Calculations on LaRhGa (space group P4/nmm, No. 129) with r2SCAN meta-GGA yield an abs. cross section per particle volume (small sphere in water, 400–700 nm) of 17 μm²/μm³ and an abs. cross section per particle volume (small sphere in water, 700–1350 nm) of 5.3 μm²/μm³. With r2SCAN meta-GGA, we obtain for Sc3Ru2Cd (space group P4/mmm) a per-atom electron population of the occupied Sc(3d) states of 1.9, a DOS-weighted average of E − E$_{F}$ over occupied Sc 3d states of -1.84 eV, a per-atom electron population of the occupied Ru(4d) states of 7.6, a DOS-weighted average of E − E$_{F}$ over occupied Ru 4d states of -1.95 eV, a per-atom electron population of the occupied Cd(4d) states of 9.9 and a DOS-weighted average of E − E$_{F}$ over occupied Cd 4d states of -8.99 eV. With r2SCAN meta-GGA, we obtain for NaBaClF$_{2}$ (space group P4mm, No. 99) a m$_{n}$* parallel to the (001) plane of 0.58 m0 and an electron effective mass along c of 0.55 m0. Calculations on SrPt$_{2}$InGe (space group P4/nmm, No. 129) with r2SCAN meta-GGA yield a mean atoms-in-molecules (AIM) charge on Sr of 1.45 e, a mean atoms-in-molecules (AIM) charge on Pt of -1.13 e, a mean atoms-in-molecules (AIM) charge on In of 0.45 e and a mean atoms-in-molecules (AIM) charge on Ge of 0.36 e. Calculations on Cu$_{2}$Sb$_{2}$Se$_{5}$ (space group C2/m, No. 12) with r2SCAN+rVV10 yield a CIE 1976 lightness of 70, a colour parameter a* of -4, a CIE b* of -2 and a CIELAB chroma of 4. Calculations on ZrFe$_{2}$SiC (space group Cmcm, No. 63) with r2SCAN meta-GGA yield a B$_{0}$ of 178 GPa. Calculations on HfNi5As (space group P4/mmm) with r2SCAN meta-GGA yield a CIE 1976 lightness of 81, a colour parameter a* of -1, a CIE b* of 4 and a CIELAB chroma of 4. Calculations on Ti$_{3}$Ru$_{4}$Ga (space group Pmmm, No. 47) with r2SCAN meta-GGA yield a NN Ti–Ru separation of 2.59 Å and a NN Ru–Ga separation of 2.63 Å. Calculations on CsRbGeCl$_{4}$ (space group I4mm, No. 107) with r2SCAN+rVV10 yield an electron density-of-states effective mass of 1.0 m0, an effective density of states at the conduction band edge at 300 K of 2.6e+19 cm^-3, an energy separation between the two lowest conduction bands of 0.00 eV, a hole effective mass m$_{h}$* of 0.22 m0, a hole density-of-states effective mass of 0.79 m0 and an effective DOS N$_{v}$ (T = 300 K) of 1.8e+19 cm^-3. With r2SCAN meta-GGA, we obtain for UPt$_{3}$ (space group P6$_{3}$/mmc, No. 194) a mean atoms-in-molecules (AIM) charge on U of 1.80 e and a mean atoms-in-molecules (AIM) charge on Pt of -0.60 e. With r2SCAN meta-GGA, we obtain for Cu$_{2}$AgAu$_{2}$Al$_{2}$ (space group C2/m, No. 12) a plasma frequency ω$_{p}$ of 6.32 eV, an rms band velocity at the Fermi level of 9.86 ×10⁵ m/s, a product of electrical resistivity ρ and carrier mean free path λ of 12.8 ×10⁻¹⁶ Ω m², a plasma frequency along the direction where it is lowest of 6.12 eV, a maximum plasma frequency of 6.64 eV and a ρλ product along the best axis of 12.0 ×10⁻¹⁶ Ω m². Calculations on CoScCl$_{6}$ (space group C2, No. 5) with HSE06 hybrid DFT yield a calculated lowest direct bandgap of 3.60 eV and a calculated E$_{gap}$ with SO coupling of 3.41 eV. Calculations on FeGa (space group R$\bar{3}$m, No. 166) with r2SCAN meta-GGA yield an average interband ε₂ between 800 and 2500 nm of 44. Calculations on Mg$_{6}$NiPd$_{5}$ (space group Cmmm, No. 65) with r2SCAN meta-GGA yield a per-atom electron population of the occupied Ni(3d) states of 9.1, a DOS-weighted average of E − E$_{F}$ over occupied Ni 3d states of -1.49 eV, a per-atom electron population of the occupied Pd(4d) states of 9.6 and a DOS-weighted average of E − E$_{F}$ over occupied Pd 4d states of -3.37 eV. Calculations on Ti$_{2}$NbC (space group C2/m, No. 12) with r2SCAN meta-GGA yield an elastic modulus c$_{46}$ of 0.3 GPa. Calculations on Cs$_{3}$Ba(PO$_{4}$)$_{2}$ (space group C2/m, No. 12) with r2SCAN meta-GGA yield a formation energy per atom of -2.49 eV per atom. With r2SCAN meta-GGA, we obtain for ZrTcSb (space group I4/mmm) a NN Tc–Sb separation of 2.79 Å and a NN Zr–Tc separation of 2.80 Å. With r2SCAN+rVV10, we obtain for Ba5InBr5 (space group C2/m) an EFG V$_{zz}$ (In) of 7.03 ×10²¹ V/m², an indium electric field gradient (EFG) asymmetry parameter of 0.56, an unsigned quadrupole coupling constant (QCC) of In of 131 MHz and a highest pure quadrupole resonance frequency of indium of 21.3 MHz. With HSE06 hybrid DFT, we obtain for Na$_{2}$MgMoO$_{4}$ (space group P2/m, No. 10) a largest sphere-integrated Mo moment magnitude of 1.04 μ_B. Calculations on MoNiGa (space group Imma, No. 74) with r2SCAN meta-GGA yield a mean atoms-in-molecules (AIM) charge on Mo of 0.44 e, a mean atoms-in-molecules (AIM) charge on Ni of -0.46 e and a mean atoms-in-molecules (AIM) charge on Ga of 0.02 e. With r2SCAN meta-GGA, we obtain for Bi2MgHfO6 (space group R3) an energy above the convex hull of 39 meV per atom, a cohesive energy E$_{c}$ of 5.31 eV per atom, a density ρ of 8.78 g cm⁻³ and an E$_{form}$ (SOC) of -2.244 eV per atom. Calculations on Li$_{7}$NpO$_{6}$ (space group R3, No. 146) with r2SCAN+U yield a mean atoms-in-molecules (AIM) basin volume for Li of 3.0 Å3, a mean atoms-in-molecules (AIM) basin volume for Np of 15.2 Å3 and a mean atoms-in-molecules (AIM) basin volume for O of 17.5 Å3. With r2SCAN meta-GGA, we obtain for Ca2Au2Hg3 (space group Cmmm) an EFG V$_{zz}$ (Ca) of 0.71 ×10²¹ V/m², a calcium electric field gradient (EFG) asymmetry parameter of 0.15, an unsigned quadrupole coupling constant (QCC) of Ca of 0.704 MHz and a highest pure quadrupole resonance frequency of calcium of 0.151 MHz. With r2SCAN+rVV10, we obtain for KPuTe$_{4}$ (space group P4/nbm, No. 125) a per-atom electron population of the occupied K(3p) states of 6.0, a K 3p-band center vs. VBM (occupied states) of -14.01 eV, a per-atom electron population of the occupied Pu(6d) states of 2.3, a per-atom electron population of the occupied Pu(5f) states of 5.3, a Pu 5f-band center vs. VBM (occupied states) of -0.77 eV and a per-atom electron population of the occupied Te(5s) states of 1.7.